Calculated properties

- ZnMnRuO6 (space group #102), ruthenium-99 Mössbauer spectra: r²SCAN isomeric shift of ruthenium referred to Ru metal 0.22 mm/s, signed quadrupole coupling constant (QCC) of Ru -0.91 mm/s, Ru-site Vzz -11.7 ×10²¹ V/m², (Vxx − Vyy)/Vzz at the Ru site 0.46
- Y6RuPd5 (space group Cmmm), 99Ru Mössbauer spectrum: r²SCAN isomeric shift of ruthenium referred to Ru metal 0.04 mm/s, signed quadrupole coupling constant (QCC) of Ru 0.06 mm/s
- CoRu3 (space group #194), ruthenium-99 Mössbauer spectra: r²SCAN isomeric shift of ruthenium referred to Ru metal 0.05 mm/s
- WMn4Ru (space group #216), ruthenium-99 Mössbauer spectra: r²SCAN isomeric shift of ruthenium referred to Ru metal -0.13 mm/s, signed quadrupole coupling constant (QCC) of Ru -0.11 mm/s, Ru-site Vzz -1.45 ×10²¹ V/m², (Vxx − Vyy)/Vzz at the Ru site 0.00
- BiRuO4 (space group Pc), 99Ru Mössbauer spectrum: r²SCAN isomeric shift of ruthenium referred to Ru metal -0.05 mm/s, signed quadrupole coupling constant (QCC) of Ru -0.87 mm/s, Ru-site Vzz -11.2 ×10²¹ V/m², (Vxx − Vyy)/Vzz at the Ru site 0.04
- La6Ru2Au (space group #12), ruthenium-99 Mössbauer spectra: r²SCAN isomeric shift of ruthenium referred to Ru metal -0.06 mm/s, signed quadrupole coupling constant (QCC) of Ru 1.20 mm/s, Ru-site Vzz 15.5 ×10²¹ V/m², (Vxx − Vyy)/Vzz at the Ru site 0.36
- Li2RuBr6 (space group #162), ruthenium-99 Mössbauer spectra: r2SCAN+rVV10 isomeric shift of ruthenium referred to Ru metal -0.48 mm/s, signed quadrupole coupling constant (QCC) of Ru 1.55 mm/s, Ru-site Vzz 20.0 ×10²¹ V/m², (Vxx − Vyy)/Vzz at the Ru site 0.02
- MgRuIn2 (space group #63), ruthenium-99 Mössbauer spectra: r²SCAN isomeric shift of ruthenium referred to Ru metal -0.58 mm/s, signed quadrupole coupling constant (QCC) of Ru 0.17 mm/s, Ru-site Vzz 2.25 ×10²¹ V/m², (Vxx − Vyy)/Vzz at the Ru site 0.42
- BaRuVO6 (space group #149), ruthenium-99 Mössbauer spectra: r²SCAN isomeric shift of ruthenium referred to Ru metal 0.06 mm/s, signed quadrupole coupling constant (QCC) of Ru 0.11 mm/s, Ru-site Vzz 1.44 ×10²¹ V/m², (Vxx − Vyy)/Vzz at the Ru site 0.05
- Bi6Ti3RuO18 (space group #1), ruthenium-99 Mössbauer spectra: r²SCAN isomeric shift of ruthenium referred to Ru metal 0.23 mm/s, signed quadrupole coupling constant (QCC) of Ru 0.27 mm/s, Ru-site Vzz 3.43 ×10²¹ V/m², (Vxx − Vyy)/Vzz at the Ru site 0.64
- La6CoRuSn2 (space group #139), ruthenium-99 Mössbauer spectra: r²SCAN isomeric shift of ruthenium referred to Ru metal 0.06 mm/s, signed quadrupole coupling constant (QCC) of Ru -0.10 mm/s, Ru-site Vzz -1.33 ×10²¹ V/m², (Vxx − Vyy)/Vzz at the Ru site 0.00
- CaRuIrGe2 (space group #119), ruthenium-99 Mössbauer spectra: r²SCAN isomeric shift of ruthenium referred to Ru metal -0.53 mm/s, signed quadrupole coupling constant (QCC) of Ru 0.17 mm/s, Ru-site Vzz 2.24 ×10²¹ V/m², (Vxx − Vyy)/Vzz at the Ru site 0.00
- Zn2InRuO6 (space group #15), ruthenium-99 Mössbauer spectra: r²SCAN isomeric shift of ruthenium referred to Ru metal 0.02 mm/s, signed quadrupole coupling constant (QCC) of Ru -0.48 mm/s, Ru-site Vzz -6.16 ×10²¹ V/m², (Vxx − Vyy)/Vzz at the Ru site 0.26
- AlRuF6 (space group R-3), 99Ru Mössbauer spectrum: r²SCAN isomeric shift of ruthenium referred to Ru metal -0.80 mm/s, signed quadrupole coupling constant (QCC) of Ru 1.57 mm/s, Ru-site Vzz 20.3 ×10²¹ V/m², (Vxx − Vyy)/Vzz at the Ru site 0.00
- SrRu2AsP (space group #107), ruthenium-99 Mössbauer spectra: r²SCAN isomeric shift of ruthenium referred to Ru metal -0.49 mm/s, signed quadrupole coupling constant (QCC) of Ru 0.38 mm/s, Ru-site Vzz 4.95 ×10²¹ V/m², (Vxx − Vyy)/Vzz at the Ru site 0.38
- RuI2Br (space group #40), ruthenium-99 Mössbauer spectra: r2SCAN+rVV10 isomeric shift of ruthenium referred to Ru metal -0.74 mm/s, signed quadrupole coupling constant (QCC) of Ru 0.25 mm/s, Ru-site Vzz 3.24 ×10²¹ V/m², (Vxx − Vyy)/Vzz at the Ru site 0.58
- SrRuSb2 (space group #129), ruthenium-99 Mössbauer spectra: r2SCAN+rVV10 isomeric shift of ruthenium referred to Ru metal -0.59 mm/s, signed quadrupole coupling constant (QCC) of Ru 0.21 mm/s, Ru-site Vzz 2.75 ×10²¹ V/m², (Vxx − Vyy)/Vzz at the Ru site 0.00
- Ru2RhPt6 (space group #12), ruthenium-99 Mössbauer spectra: r²SCAN isomeric shift of ruthenium referred to Ru metal -0.21 mm/s, signed quadrupole coupling constant (QCC) of Ru 0.10 mm/s, Ru-site Vzz 1.28 ×10²¹ V/m², (Vxx − Vyy)/Vzz at the Ru site 0.67
- Y5RuBi2 (space group #62), ruthenium-99 Mössbauer spectra: r2SCAN+rVV10 isomeric shift of ruthenium referred to Ru metal 0.33 mm/s, signed quadrupole coupling constant (QCC) of Ru 0.38 mm/s, Ru-site Vzz 4.86 ×10²¹ V/m², (Vxx − Vyy)/Vzz at the Ru site 0.75
- CeLu3Ru3 (space group #160), ruthenium-99 Mössbauer spectra: r²SCAN isomeric shift of ruthenium referred to Ru metal -0.11 mm/s, signed quadrupole coupling constant (QCC) of Ru 1.02 mm/s, Ru-site Vzz 13.1 ×10²¹ V/m², (Vxx − Vyy)/Vzz at the Ru site 0.23
- CrNiRuAl (space group #216), ruthenium-99 Mössbauer spectra: r²SCAN isomeric shift of ruthenium referred to Ru metal -0.15 mm/s, signed quadrupole coupling constant (QCC) of Ru 0.00 mm/s
- Co2RuZnN (space group #123), ruthenium-99 Mössbauer spectra: r²SCAN isomeric shift of ruthenium referred to Ru metal -0.50 mm/s, signed quadrupole coupling constant (QCC) of Ru 0.14 mm/s, Ru-site Vzz 1.80 ×10²¹ V/m², (Vxx − Vyy)/Vzz at the Ru site 0.00
- Ru2GaP (space group #123), ruthenium-99 Mössbauer spectra: r²SCAN isomeric shift of ruthenium referred to Ru metal -0.59 mm/s, signed quadrupole coupling constant (QCC) of Ru 0.10 mm/s, Ru-site Vzz 1.29 ×10²¹ V/m², (Vxx − Vyy)/Vzz at the Ru site 0.00
- ReB2-type ruthenium diboride, ruthenium-99 Mössbauer spectra: r²SCAN isomeric shift of ruthenium referred to Ru metal -0.22 mm/s, signed quadrupole coupling constant (QCC) of Ru -0.35 mm/s, Ru-site Vzz -4.53 ×10²¹ V/m², (Vxx − Vyy)/Vzz at the Ru site 0.00